First-principles data

Q: What does ωB97M-V//ωB97X-D3(BJ) give for the unimolecular decomposition of AlH2(AsH3)(g) to AlH(AsH3)(g) and H(g) (remark: not checked against measurements)?
A: The 0 K bond dissociation energy is 2.15 eV.

Q: What does ωB97M-V/SMD//B3LYP-D4 give for Ge-Si cleavage by aqueous HF/CH3COOH in a GeH2(SiH3)-SiH3 cluster representing SiGe (direct reaction with 1 M pre-associated etchant without forming an adduct, 3 extra explicit solvent waters) (remark: this method missed its lab check)?
A: The Gibbs free energy of the reactant complex relative to the separated reactants at 25 °C is 26.5 kJ/mol, the Gibbs free energy of the transition state (Ge–F formation, Ge–Si cleavage, 4 H transfers) relative to the separated reactants at 25 °C is 167.1 kJ/mol and the relative Gibbs energy of the post-reaction complex (25 °C, separated reactants as zero) is 12.0 kJ/mol.

Task: estimate the ωB97M-V//ωB97X-D3(BJ) result for the gas-phase dissociative ionization e⁻ + Ga(MeCp)Me → Ga(MeCp)⁺ + CH3 + 2 e⁻ (remark: not checked against measurements).
Answer: thermochemical reaction threshold ΔE(0 K) 8.11 eV

Task: estimate the r²SCAN+rVV10 result for a freestanding HfO2 membrane with (101) faces and 5 cation layers, derived from the tetragonal P42/nmc polymorph (orientation referred to a 3.6 Å × 3.6 Å × 5.2 Å cell, in-plane strain ε_xx = ε_yy = -1.5%, uncovered faces) (remark: not checked against measurements).
Answer: mean Bader charge of the cations in cation layer 1, counted inward from the surface and averaged over the two faces 2.67 e, mean Bader charge of the cations in cation layer 2, counted inward from the surface and averaged over the two faces 2.68 e and mean Bader charge of the cations in cation layer 3, counted inward from the surface and averaged over the two faces 2.68 e

Task: estimate the hybrid DFT (HSE06) result for a substitutional Zn dopant adjacent to a substitutional Zn dopant in diamond cubic Si (charge +1, spin 1/2, about C2h symmetry, nucleus: Si with 4 Si at 2.35 to 2.36 Å, 5.9 Å from the atom with the most spin, mean of 4 alike) (remark: probably depends on the cell's size; sensitive to the k-mesh).
Answer: site spin magnetisation (Voronoi-cell integration) 0.007 electrons and PAW-sphere p spin population of the atom 0.004 electrons

Task: estimate the DFT (r2SCAN) result for the AsGaIn≡As• defect near the interface of Al2O3 on As-ended In0.5Ga0.5As(001) (1.4 Å into the In0.5Ga0.5As from interface 2, the lower As-terminated (001) face of In0.5Ga0.5As against Al2O3, total charge +1, reaction: As-H + H in a bond of the channel → bare As + H2) (remark: one path at one site in one model; the bonds that change differ from those named; the products have a lower arrangement; not checked against measurements).
Answer: final-state energy relative to the isolated neutral dangling bond, gas-phase H2 and a hole at the In0.5Ga0.5As VBM 0.40 eV

Q: What does RPBE on PBEsol geometries give for W-site Os impurity at the edge dislocation (b = 1/2⟨111⟩) in W (Im-3m) (b = 1/2⟨111⟩, ξ ∥ ⟨112⟩, (110) glide plane, defect repeated periodically every 7.7 Å along the line) (remark: the same calculation in r2SCAN missed its lab check)?
A: The defect–dislocation interaction energy, with attraction counted as positive is 1.10 eV.

Task: estimate the ωB97M-V//ωB97X-D3(BJ) result for gaseous SiF3(OAc) (name: (acetato)trifluorosilane).
Answer: C 2p contribution to the orbital occupied by the extra electron at the optimized anion geometry 49 %, O 2p contribution to the orbital occupied by the extra electron at the optimized anion geometry 26 %, C 2s contribution to the orbital occupied by the extra electron at the optimized anion geometry 7 %, H 1s contribution to the orbital occupied by the extra electron at the optimized anion geometry 6 %, Si 3p contribution to the orbital occupied by the extra electron at the optimized anion geometry 4 % and proportion of the added electron's orbital lying outside the occupied shells of the free atoms at the optimized anion geometry 5 %

Q: What does B2GP-PLYP-D3(BJ)//ωB97X-D3(BJ) give for the gas-phase dissociative electron attachment e⁻ + Hf(NEtMe)2 → Hf(NEtMe) + NEtMe⁻ (remark: not checked against measurements)?
A: The thermochemical reaction threshold ΔE(0 K) is 3.38 eV.

Task: estimate the ωB97M-V//ωB97X-D3(BJ) result for gaseous Ta(OEt)⁻ (quartet, anion of: ethoxotantalum) (remark: the doublet is spin-contaminated, so the true gap may differ much).
Answer: E_elec(S = 1/2) − E_elec(S = 3/2) 0.46 eV

Task: estimate the r²SCAN+rVV10 result for polar orthorhombic (Pca21) ZrO2 with Co on 6.25% of the cation sites and compensating vacancies on 3.12% of the O sites (stress-free, one quasi-random Zr30Co2O62 cell, single domain, axis 1 the long one and 3 along the polarization as counted from fluorite).
Answer: clamped-ion term e33^(0) 0.58 C/m², relaxed-ion minus clamped-ion piezoelectric constant e33 -1.90 C/m² and clamped-ion elastic constant C33 411 GPa

Q: What does ωB97M-V//ωB97X-D3(BJ) give for the Mn(CO)3⁻ + OH dissociation channel of gas-phase Mn(OH)(CO)3⁻ (remark: not checked against measurements; the double hybrid and the other functionals disagree; a ground state's spin is unsure; spin-contaminated)?
A: The energy change on dissociation at 0 K is 4.42 eV.

Q: What does DFT (r2SCAN) give for cleavage through a sheet of Sc on Ru sites in the (0001) plane of Ru (P63/mmc) (3.95 Sc per nm² or 1 per 4 primitive cells of the plane, neutral cell, cut between atomic planes 2.13 Å apart, with Sc in the crystal before cleaving)?
A: The Sc Bader charge is 1.48 e, the d_min(Sc-Ru) is 2.704 angstrom and the elongation along the sheet normal is 0.10 angstrom.

Q: What does hybrid DFT (HSE06) give for Ni incorporated on the Ga sublattice in α-Ga2O3 (μ_i = μ_i(pure element) for every species) (remark: a hybrid suits this metal reservoir poorly; not checked against measurements)?
A: The formation energy E_f of the defect with charge -1 for a Fermi level at the top of the valence band is 4.46 eV.

Q: What does r²SCAN+rVV10//rev-vdW-DF2 give for cyclo-C(CHC)CCCHCH adsorbed on Ir(111) (remark: the same calculation in rev-vdW-DF2 missed its lab check)?
A: The formation energy referenced to gas-phase CH4 and H2 is 9.03 eV.

Q: What does HSE06 (partly with r²SCAN force constants) + T-matrix and Boltzmann transport give for Be incorporated on the Si sublattice in 3C-SiC (charge state -2, free-carrier scattering neglected, defect concentration 1 × 10²⁰ cm⁻³, T = 300 K, RTA) (remark: the same calculation in r2SCAN missed its lab check on dopants that give free carriers; the defect's scattering is probably a little low; the change in the bonds probably reaches beyond the atoms calculated)?
A: The frequency below which phonons carry 50% of the heat is 4.5 THz and the phonon MFP at 50% thermal conductivity accumulation is 840 nm.